DFT results

r2SCAN run on rhombohedral Al4NiLaGe2 (10-10) in R-3m, thickness t = 5.9 Å finished: surface energy γ = 1.5 J/m²
EAM (force field) run on orthorhombic Cu3AlPt2TaTi in Pmm2 (remark: doubtful: it relaxed to a cell whose proportions differ from the given one's by over 8%) finished: volume = 14 Å³ per atom
LDA run on Cs2P2MnSe6 in P21/c, As substituting for Se (site 2 of 3), 4.17% As finished: total magnetic moment per cell = 19 Bohr magnetons, max. atomic spin moment ms = 4.657 Bohr magnetons
HSE06 run on monoclinic AlGaIn2Te4 in C2 finished: computed electronic band gap = 1.0 eV